When FeNaAs (space group P4/nmm, no. 129) (ε_[001] = -2%, uniaxial) is calculated with PET-OMat-S (machine-learned potential), the lowest q = 0 optical phonon frequency ν_opt (minus sign if imaginary) is 127.8 1/cm.
We ran PET-OMat-S (machine-learned potential) on cobalt blue (Al₂CoO₄) (biaxial ε_∥ = +3.6%, (001) plane) and found that its lowest q = 0 optical phonon frequency ν_opt (minus sign if imaginary) is 177.8 1/cm.
When Ni4Ag3In3 (space group P2/m) is calculated with MACE-MPA-0 (machine-learned potential), the lowest q = 0 optical phonon frequency ν_opt (minus sign if imaginary) is 29.26 1/cm.
When TiZrCa₂O₆ (space group Amm2, no. 38) is calculated with rigid-ion Morse (force field) (remark: doubtful: it relaxed to a cell whose proportions differ from the given one's by over 8%), the lowest q = 0 optical phonon frequency ν_opt (minus sign if imaginary) is -196.0 1/cm.
We ran DFT-PBE on NaKCl₂ (space group P3̄m1, no. 164) ((0001) biaxial strain, ε_∥ = +1.5%, ε_⊥ = 0) and found that its lowest q = 0 optical phonon frequency ν_opt (minus sign if imaginary) is 83.04 1/cm and its one-third of the trace of the high-frequency dielectric tensor is 2.368.
We ran DFT-r2SCAN on Mo₂WSi₆ (space group C222, no. 21) and found that its lowest q = 0 optical phonon frequency ν_opt (minus sign if imaginary) is 176.2 1/cm.
When α′-Ag3In (space group Pm-3m) (+3% uniaxial strain along [001]) is calculated with DFT-PBE (remark: doubtful: the k-mesh, or the interpolation on it, may be too coarse), the lowest q = 0 optical phonon frequency ν_opt (minus sign if imaginary) is 78.33 1/cm.
When AlScIn₄N₆ (space group P3m1, no. 156) (external pressure of 15 GPa) is calculated with DFT-PBEsol, the lowest q = 0 optical phonon frequency ν_opt (minus sign if imaginary) is 42.87 1/cm.
We ran BLYP on a sheet of GeS (+1% biaxial strain in its plane) and found that its lowest q = 0 optical phonon frequency ν_opt (minus sign if imaginary) is 93.86 1/cm.
We ran DFT-PBE on beta-MoGe₂ (biaxial ε_∥ = -0.5%, (001) plane) and found that its lowest q = 0 optical phonon frequency ν_opt (minus sign if imaginary) is 177.4 1/cm.
We ran DFT-r2SCAN on GaBaGeH (space group P3m1, no. 156) and found that its lowest q = 0 optical phonon frequency ν_opt (minus sign if imaginary) is 100.8 1/cm.
When Ti6CN5 (space group P2/m) is calculated with GFN1-xTB (tight binding), the lowest q = 0 optical phonon frequency ν_opt (minus sign if imaginary) is 125.5 1/cm.